We ran r2SCAN on Al_Si near the interface of the SiO₂-capped polar faces of Al₀.₂₅Ga₀.₇₅N (Al₀.₂₅Ga₀.₇₅N(0001̄)/a-SiO₂, N face, interface 2, 3.8 Å into a-SiO₂, site coordinated by 4 O) (remark: one site in one model; shallow levels aren't counted) and found that its charge state stable throughout the band gap of Al₀.₂₅Ga₀.₇₅N is -1 e.

When an O atom (bonded to 4 Zn; 2.88 Å from the defect) at an O vacancy holding one H (charge -1; as H on metal; the missing O was bonded to 2 Ga and 2 Zn; nearest metals Ga at 1.1 Å, Ga at 1.7 Å, Zn at 2.3 Å, Zn at 2.4 Å and Zn at 3.5 Å) in amorphous Ga-Zn oxide (Ga:Zn = 1:1) is calculated with HSE06 on r2SCAN geometries (remark: such values missed their lab check; a learned potential made the glass; metals trap two of the electrons; the sign means little, as η is near 1), the C_Q(¹⁷O) is 2.85 MHz.

We ran B2GP-PLYP-D3(BJ)//ωB97X-D3(BJ) on the gas-phase ion-pair formation e⁻ + RhCp(CO)(thf) → RhCp(CO)⁻ + THF⁺ + e⁻ (thf: tetrahydrofuran) (remark: not checked against measurements) and found that its 0 K thermochemical threshold energy is 8.79 eV.

We ran r2SCAN on PBEsol geometries on a random distribution of interstitial oxygen in cubic Mo₃Al [Pm3̄n] (N_defects/N_sites = 3.1/100) and found that its g(EF), electronic density of states per atom at the Fermi level is 0.46 states/(eV atom).

We ran HSE06 on a S atom occupying an O lattice site neighboring a Fe atom occupying a Ga lattice site in beta-gallium sesquioxide [C2/m] (charge 0, spin 5/2, on the O site with 3 Ga at a mean 1.91 Å and the Ga site with 6 O at a mean 2.00 Å, about C1 symmetry, nucleus: O with 3 Ga at 1.86 to 2.10 Å and 1 Fe at 2.01 Å, 2.01 Å from the atom with the most spin) and found that its ¹⁷O principal hyperfine coupling constant (smallest in magnitude) is -6.42 MHz, its intermediate-magnitude principal value of the ¹⁷O hyperfine tensor is -6.79 MHz, its ¹⁷O principal hyperfine coupling constant (largest in magnitude) is -14.5 MHz and its core-polarization contribution to the ¹⁷O isotropic hyperfine coupling constant is 2.47 MHz.

When the band of the O-H stretch of weakly hydrogen-bonded OH bonded to Si (the higher in wavenumber of 2 such; 2 modes per cell) at the reacting site before the step O-H* + SiH3(NiPr2) → O-SiH3* + HNiPr2 on α-cristobalite SiO₂(101) surface with 4.9 single silanol groups per nm² (1.6 nm² surface cell) is calculated with rev-vdW-DF2, the average length of the bonds undergoing the stretching vibration is 0.976 angstrom.

We ran r2SCAN on a P atom occupying an Al lattice site in 2H-aluminium nitride (defect charge 0, point group C3v) and found that its interatomic distance d_P–N from the defect P, averaged over 3 adjacent N atoms is 1.777 angstrom and its total spin magnetic moment is 0 μB.

When gaseous Cu(acac)(C2H4) (name: (acetylacetonato)(ethylene)copper) is calculated with G0W0@ωB97X-D3(BJ)//ωB97X-D3(BJ) (remark: not checked against measurements), the BE of occupied level 25 (levels counted from the highest, degeneracies grouped) is 24.3 eV, the BE of occupied level 26 (levels counted from the highest, degeneracies grouped) is 24.9 eV and the BE of occupied level 27 (levels counted from the highest, degeneracies grouped) is 31.0 eV.

When the reaction Rh(cod)(Cp)* + O* → Rh(cyclo[CCHCHCHCH])(cod)* + OH* on Rh(211) precovered with 7.9 O per nm² (1.78 nm² cell, cod: 1,5-cyclooctadiene) is calculated with RPBE//rev-vdW-DF2 (remark: the surface itself rearranges; the layer rearranges into a higher form than its reference, and a lower one may exist; an adsorbate's ring lies on the surface, and has nearly left its metal), the ΔE‡ from the separately adsorbed reactants is 0.50 eV.

We ran DD-r2SCAN on a Ti atom occupying a Hf lattice site in ordered Hf₀.₅Zr₀.₅O₂ [Pc] (total spin moment of 2 μB in the +2 charge state and 1 μB in the +1 charge state) (remark: the same atoms are lower as another defect; the host also self-traps holes; such values missed their lab check) and found that its E_opt (vertical), hole photoionization to the valence band from charge +2 is 2.19 eV.

When the reaction La-O + H2S → La-SH + H-O of one molecule with one La-O bond in a-La₂Si₂O₇ (at one typical 2.51 Å bond of the attacked LaO8 unit, leaving-group O attached to 1 Si and 3 La, its other bonds at 103°, 106° and 118° to this one) is calculated with r2SCAN+rVV10 (remark: this method missed its lab check on reaction energies; a learned potential made the glass; other bonds change too; the search is unsure in glasses with a metal; the molecule splits at another bond first; the attacked bond doesn't fully break; counted from a lower form of the glass), the ΔE_rxn (vs. free molecule + empty glass, negative = favourable) is 0.69 eV.

When rutile TiO₂ with 1 Zn substituting for Ti and 1 Zn interstitial per 16 formula units (lowest-energy ordering found, stress-free Cm structure, ideal rutile setting with a ≤ b, clamped single-domain response at 0 K) is calculated with LDA (remark: the same calculation in r2SCAN+rVV10 missed its lab check; the rutile cell can't hold a distortion that may lower it; undoped rutile TiO2 comes out much too soft), the lowest principal static dielectric constant is 85.5, the middle eigenvalue of the static dielectric tensor is 112 and the largest principal component of the total (electronic + ionic) static dielectric tensor is 151.

When a C atom (in C12H33N4Zr; bonded to 3 H and N; C-N 1.45 Å) of reacted Zr(NEtMe)4 (turned into C12H33N4Zr (with H from the slab, on O)) on β-Si₃N₄(0001) (6.0 OH/nm², 6.0 NH/nm²) (areal coverage of 0.67 per square nanometer) is calculated with HSE06 ΔSCF on r2SCAN+rVV10 geometries (remark: not checked against measurements; the surface is metastable, as it has a lower form; other products may be lower), the C 1s chemical shift relative to C bonded to 3 H and N in gaseous tetrakis(ethylmethylamido)zirconium, averaged over 4 such atoms is -0.27 eV.

When a Zn atom (bonded to 4 O at 1.91 to 2.07 Å) in non-crystalline In–Ga–Zn oxide with [In]:[Ga]:[Zn] = 2:1:3 (pristine, quenched model 3) is calculated with HSE06 on r2SCAN geometries (remark: such values missed their lab check; a learned potential made the glass; the sign means little, as η is near 1), the zinc-67 quadrupolar coupling C_Q is 19.3 MHz.

When an extra Li atom in amorphous HfSiO4 (charge +1, mean over cells) is calculated with r2SCAN (remark: a learned potential made the glass), the Bader charge of Li at the migration saddle point is 0.91 e, the saddle-point net spin moment for migration is 0.0 μB, the nearest-neighbor distance of Li at the transition state of migration is 1.91 angstrom and the transition-state strain energy of the glass matrix for migration is 0.69 eV.

We ran r2SCAN on fluorine-doped Zn₂SnO₄ (P₄₁₂₂) (F on 1.56% of O sites, 7.7 × 10²⁰ F atoms per cm³) (ordered neutral dopants, site coordinated by 3 Zn + 1 Sn, undoped-host r2SCAN lattice, point symmetry 1, no SOC) (remark: not checked against measurements; another form is close in energy, and other methods may prefer it) and found that its EF − EC (rigid-band approximation, undoped host at the same electron concentration) is 0.966 eV and its D(EF) for rigid bands of the pure host at matched electron density is 1.5e+21 per eV per cm³.